First-principles data

Sr2Au2PAs (space group P-6m2) was studied in DFT (PBEsol), where its lowest optical-branch frequency at the BZ center (negative for an imaginary mode) equals 55.52 cm^-1.
Within DFT (PBEsol), NaBaSrO6I (space group F-43m) (remark: doubtful: the cell and its end members may not have kept one structure) is found to have an energy relative to the composition-weighted average of NaBa2O6I and NaSr2O6I in their Fm-3m forms of 5.523 meV per atom.
Ta4Cr3 intermetallic (space group P6/mmm) (+2.4% uniaxial strain along [0001]) was studied in r2SCAN meta-GGA (remark: without LO-TO splitting), where its top zone-centre optical mode equals 307 cm^-1.
Within MACE-MPA-0 (machine-learned potential), In2AlAs2Sb (space group P3m1) is found to have an incompressibility of 49 GPa.
ZrPdGa intermetallic (space group P-6m2) was studied in r2SCAN meta-GGA, where its formation energy from the elements equals -0.76 eV/atom.
ordered Sn0.4Si0.6 (space group Imm2) was studied in rMS-RPBEl, where its near-Fermi-level density of states (DOS, window half-width ≈ 0.2 eV) equals 0.050 states/eV per atom.
Sn2Cd2Se3Te (space group Pm) was studied in SevenNet-l3i5 (machine-learned potential) (remark: doubtful: it relaxed to a cell whose proportions differ from the given one's by over 8%), where its formation energy from the elements equals -0.38 eV/atom.
Sn3AsO4F3 (space group R3) (on the lattice of Sn3PO4F3) was studied in r2SCAN meta-GGA (remark: without LO-TO splitting), where its top zone-centre optical mode equals 852 cm^-1.
Within DFT-LDA, Rb2TlInBr4 (space group P2/m) is found to have an electron band mass of 0.41 mₑ.
Within HSE06 hybrid DFT, CPb3 (space group P3m1) is found to have a formation energy from the elements of 0.84 eV/atom.
CsLi2TeI (space group I4mm) was studied in DFT (PBEsol), where its formation energy from the elements equals -1.25 eV/atom.
YSc3Pd4 intermetallic (space group P4/mmm) was studied in SevenNet-0 (machine-learned potential), where its formation energy from the elements equals -0.90 eV/atom.
Rh2ZnIn intermetallic (space group P4/mmm) was studied in DFT-LDA, where its cell volume per atom equals 14.3 A^3/atom.
Mg3SnO (space group Pm-3m) was studied in r²SCAN0, where its computed lowest direct bandgap equals 0.847 eV.
tetragonal manganese mononitride (+0.8% biaxial strain in the (001) plane) was studied in r2SCAN meta-GGA, where its perpendicular strain ε⊥ along the (001) normal equals -0.392 %.
ordered Sc0.5Al0.5N (space group R3m) (+3% biaxial strain in the (0001) plane) was studied in r2SCAN meta-GGA (remark: without LO-TO splitting), where its top zone-centre optical mode equals 686 cm^-1.